DFT results

| compound | case | theory | remark | result |
|---|---|---|---|---|
| amorphous InZnO_x (In/Zn = 1/1) | O atom (bonded to 3 In and 1 Zn; 2.05 Å from the defect) at interstitial H (charge +1; as a hydroxyl; nearest metals In at 2.6 Å, In at 2.7 Å, In at 2.7 Å, In at 2.8 Å and In at 2.9 Å) | DFT (r2SCAN) | not checked against measurements; a learned potential made the glass; without the cell's charged background, about 0.2 eV higher per unit of positive charge; with the core hole its sign may differ | O 1s BE shift (initial state only) vs. mean O BE of the defect-free film 0.46 eV; initial-state contribution to the O 1s binding energy shift, referenced to the same atom with no defect present 0.13 eV |
| amorphous GaZnO_x (Ga/Zn = 1/5) | Ga atom (neighbours O at 1.82, 1.84, 1.87 and 1.90 Å; nearest metal Zn at 2.77 Å; 4.67 Å from the defect) at an O vacancy holding one H (charge 0; as H on metal; the missing O was bonded to 1 Ga and 2 Zn; nearest metals Zn at 1.6 Å, Ga at 1.9 Å, Zn at 1.9 Å, Zn at 3.1 Å and Zn at 3.5 Å) | LAK on r2SCAN geometries | not checked against measurements; a learned potential made the glass; it may ionize in a larger cell; the isotropic part lacks core polarization; this form is never the stable one in HSE06 | A_iso(⁶⁹Ga) 78.0 MHz; smallest-magnitude principal value of the ⁶⁹Ga hyperfine tensor 75.1 MHz; intermediate-magnitude principal value of the ⁶⁹Ga hyperfine tensor 75.3 MHz; principal value of A(⁶⁹Ga) with the largest magnitude 83.5 MHz |
| Br-terminated Si(100)-(2×1) (one Br per dimer atom) | C atom (in CH3; bonded to 3 H, and to Si of the surface) of reacted GaMe3 (split into C2H6BrGa (with Br from the slab, with no bond to the surface) and CH3 (on Si)), coverage 0.85 × 10¹⁴ cm⁻² | r2SCAN ΔSCF on r2SCAN+rVV10 geometries | its lab check passed, but had no case like this; other products may be lower | C 1s binding energy (referenced to the vacuum level of the adsorbate-free surface, calibrated to one measured line) 288.97 eV |
| reaction MoHCp(CO)3* → MoH(CO)3* + (Cp)* on Mo(110) precovered with 9.1 CO per nm² | simulation cell of 1.75 nm² in the surface plane | r2SCAN+rVV10//rev-vdW-DF2 | the same calculation in rev-vdW-DF2 missed its lab check on clean surfaces' barriers; only an estimate, as no saddle converged | forward activation barrier from the adsorbed reactant 5.39 eV; apparent activation energy relative to the gas-phase reactant 0.80 eV |
| complex of hydrogen with silicon-site platinum close to where Si3N4 meets (001)-oriented Si | d_int = 3.9 Å (in Si, from interface #1) | TASK | one site in one model; shallow levels aren't counted | energetically favored charge state with EF at the VBM of silicon 1 e; stable charge q with the Fermi energy at the bottom of the Si conduction band -1 e |
| bare W(110) | ordered monolayer of the carboxylic acid C12H24O2 (R-COOH → RCOO* + ½ H2, R = undecyl), 4.72 molecules per nm², 1 per cell | rev-vdW-DF2 | a carboxylate has bent over, and binds through its carbon too | average number of bonds to the surface 6 per molecule; bond length ⟨r(C_mol–W_surf)⟩ 2.46 Å |
| clean surface of InGaZnO4 in the amorphous phase | N atom (in C8H24N4Ta; bonded to 2 C and Ta; N-C 1.45 Å, N-Ta 2.05 Å) of the adsorbed product of the step Ta(NMe2)5 → Ta(NMe2)4* + NMe2*, coverage 0.86 × 10¹⁴ cm⁻² | r2SCAN ΔSCF on r2SCAN+rVV10 geometries | not checked against measurements; one small patch, and a learned potential made the glass; the product may have lower forms | N 1s core-level shift referenced to N with 2 C neighbours and one Ta neighbour in Ta(NMe2)5 vapour, averaged over 5 such atoms 0.72 eV; N 1s ΔEi, initial-state part, relative to N bonded to 2 C and Ta in gaseous Ta(NMe2)5, averaged over 5 such atoms 1.53 eV; final-state (screening) part of the N 1s shift relative to N bonded to 2 C and Ta in gaseous Ta(NMe2)5, a mean over 5 such atoms -0.81 eV |
| paraguanajuatite (Bi2Se3) | chlorine-on-selenium substitution (Cl_Se), at the 6c position, 3 × Bi at ⟨d⟩ = 2.85 Å, under the growth limit most favourable to the dopant (Δμ_Cl = -1.72 eV, Δμ_Se = -0.73 eV, zero = pure element) | r2SCAN+rVV10 with HSE06 band edges + a hydrogenic model with r2SCAN's band mass | not checked against measurements | defect formation energy ΔHD,q (q = 0, EF = EV) 0.41 eV |